DD-r2SCAN predicts that hafnium incorporated on the germanium sublattice next to the oxygen vacancy in hexagonal GeO2 (most favourable atomic arrangement for each defect charge) (remark: the pair may not be bound; not checked against measurements) has a defect relaxation volume for q = 0 of 7.3 Å^3, a dE_f/dε for biaxial strain in the (001) plane, tension positive, q = 0 of -26 meV/%, a dE_f/dε for uniaxial stress ∥ [100] (ε > 0 in tension, q = 0, min. over orientations) of -31 meV/% and a strain derivative of the defect formation energy for uniaxial stress along [100] (tensile strain positive), charge state 0, maximum over defect orientations of 22 meV/%. HSE06 ΔSCF on r2SCAN+rVV10 geometries predicts that an F atom (bonded to 2 Hf of the surface) of reacted F2 (split into 2 × F (on Hf)) on F-terminated amorphous HfO2 (6.7 F nm⁻²) (areal coverage of 0.84 per square nanometer) (remark: its lab check passed, but had no case like this; one small patch, and a learned potential made the glass; the surface is metastable, as it has a lower form; other products may be lower) has a F 1s BE (vs. E_vac of the adsorbate-free surface, one-point calibration to experiment) of 690.03 eV. r2SCAN meta-GGA gives a Si dangling bond (backed by three Si, a model of the Pb1 centre) with Al in place of the Si near the interface of Si4O5N2 on Si(001) (1.1 Å into the Si from interface 2) (remark: one site in one model; the same calculation in HSE06 missed its lab check) an energy of the +2/0 charge transition level above the valence-band maximum of silicon of 0.12 eV. ωB97M-V/C-PCM//B3LYP-D4 predicts that acid hydrolysis of the Ge-Ge bond of Ge(GeH3)3-GeH3 with H3O⁺ in aqueous solution (germanium cluster model) (3 extra explicit water molecules, etchant 1 M, non-lowest alternative pathway, dissociative route) (remark: this method missed its lab check; rough, as a constrained structure stands in for a saddle; ωB97M-V's barriers for Ge and SiGe are far above those from measured etch rates) has a ΔG‡(25 °C, largest rise from reactants or any earlier minimum) of 217.6 kJ/mol. HSE06 on r2SCAN geometries predicts that an In atom (bonded to 4 O; to 5 O without the defect; 2.40 Å from the defect) at an O vacancy holding one H (charge +1; as H on metal; the missing O was bonded to 2 In and 2 Zn; nearest metals Zn at 1.9 Å, In at 2.2 Å, In at 2.4 Å, Zn at 2.7 Å and Zn at 3.6 Å) in amorphous indium-zinc oxide (1:5 In:Zn) (remark: such values missed their lab check, which had only other elements; a learned potential made the glass) has a ¹¹⁵In quadrupolar coupling constant C_Q of -269 MHz. PBEsol ΔSCF on r2SCAN+rVV10 geometries predicts that a C atom (bonded to 2 H and C, and to Zn of the surface) of intact adsorbed C2H4 on hydroxyl-covered wurtzite-type ZnO(0001) bearing 5.6 bridge-bonded OH groups per square nanometer (areal coverage of 0.92 per square nanometer) (remark: the slab has an unscreened polarization field; the slab's own field lowers the top's lines by roughly 0.2 eV against the substrate's; a bond of the surface opens) has a C 1s BE (vs. E_vac of the adsorbate-free surface, one-point calibration to experiment) of 286.76 eV. rev-vdW-DF2 predicts that atomic Si adsorbed on Ru/Si-terminated CsCl-type RuSi(110) precovered with 6.2 P per nm² (cell cross-section 0.97 nm^2) (remark: this method missed its lab check on clean surfaces) has an E_f (vs. SiH4(g), H2(g)) of 0.22 eV and an adsorption energy difference from the bare surface (positive if weaker) of 0.31 eV. HSE06 hybrid DFT gives zinc incorporated on the yttrium sublattice in cubic Y2O3 (yttrium site having 6 oxygen neighbours, mean distance 2.28 Å, excess of spin-up over spin-down worth 0 μB at charge -1 and 1 μB at charge -2) (remark: it has rearranged away from the named sites; one charge is never the lowest (negative U); one vibration describes it poorly; the host also self-traps holes; such values missed their lab check) a 0 K emission peak width (FWHM) for capture of a VBM hole by the -2 charge state of 0.52 eV. r2SCAN meta-GGA gives Si-terminated CoSi2(111)/Ta-terminated TaN(0001) (WC type) coincidence interface with Ag on the Co site (1 solute per 0.86 nm², 7:12 surface unit cell match, twist angle 10.9°, TaN strain -2.2% and -2.2%) (remark: not checked against measurements; an idealized interface, with no sites tried inside the TaN; the conductor would break within itself first) a ΔE_seg (substitutional site in bulk CoSi2 → TaN fracture surface, < 0 if bound) of -1.64 eV. LC-ωPBE-D3(BJ)/SMD//B3LYP-D4 predicts that Ge–Si bond oxidation in Ge(SiH3)(OH)2-SiH3 (SiGe cluster model) by aqueous H2SO5 (multi-step oxidation pathway, 3 extra explicit waters, 1 mol L⁻¹ pre-associated etchant) (remark: this method missed its lab check) has a reactant-complex free energy at 25 °C, referenced to the free reactants of 0.0 kJ/mol. HSE06 + transition-state theory with a kT/h prefactor gives a Si dangling bond (backed by three Si, a centre of the Pb family) near the interface of SiO2/Si0.75Ge0.25(110) strained to Si (0.9 Å into the Si0.75Ge0.25 from interface 1, total charge 0, reaction: Si-H → bare Si + H on a nearby anion) (remark: one path at one site in one model; this method missed its lab check) a log10 of the ZPE-corrected forward rate constant in s⁻¹ at 125 °C of -12.9 and a log10 of the ZPE-corrected forward rate constant in s⁻¹ at 400 °C of -2.1. r2SCAN meta-GGA predicts that Sn on Ge's site next to interstitial F in diamond-cubic Ge in Fd-3m (at the measured lattice, charge +1) has a Bader effective charge of an individual Ge atom at a distance of 2.6 Å from the defect center of -0.09 e, a Bader effective charge of an individual Ge atom at a distance of 2.8 Å from the defect center of 0.42 e, a Bader effective charge of an individual Ge atom at a distance of 2.9 Å from the defect center of -0.12 e, a Bader effective charge of an individual Ge atom at a distance of 3.0 Å from the defect center of -0.12 e, an average Bader charge of 2 Ge atoms 3.8 Å from the defect center of 0.02 e and an average Bader charge of 2 Ge atoms 3.9 Å from the defect center of 0.00 e. DFT (PBEsol) predicts that monoclinic (P21/c) ZrO2 with uncompensated vacancies on 3.12% of the O sites (clamped to the polar phase's (111) plane at +2% biaxial strain, in its own lowest orientation, Zr32O62 cell) (remark: not checked against measurements) has a ΔE vs. polar Pca21 film of -14.1 meV per formula unit. ωB97M-V//ωB97X-D3(BJ) predicts that the product complex of the vapor-phase ligand redistribution BBr2CH2CH3 + Zn(C2H5)2 → BBr(CH2CH3)2 + Zn(C2H5)Br (spin multiplicity 1) (remark: not checked against measurements) has an enthalpy change from the free reactants at 298 K of -158.9 kJ/mol. ωB97X-D3(BJ) gives the protonolysis reaction SiH2I2(g) + CH3CH2OH(g) → SiHI2OCH2CH3(g) + H2(g) a S(products) − S(reactants) at 298 K and 1 bar of -48.7 J/(mol K) and a ΔZPE_rxn of -17.3 kJ/mol. HSE06+D3(BJ) gives a Se vacancy with added F near the interface of h-BN on monolayer WSe2 (located in the single layer of WSe2, 1.6 Å off interface #1) (remark: one site in one model) a total spin magnetic moment (q = +1) of 0.00 μ_B, a d_min of the F atom (bond to W, q = +1) of 2.225 Å and a net atomic charge on the F atom from IAO population analysis, charge state +1 of -0.48 e.